First-principles data

Calculations on WNb₃C₂N₂ in P3m1 with r2SCAN yield a ΔE_f of -0.74 eV/atom.

Calculations on Ag₇Al in Fmmm with rev-vdW-DF2 (remark: doubtful: it includes the strain energy of another functional's geometry) yield a ΔE_f of -0.03 eV/atom.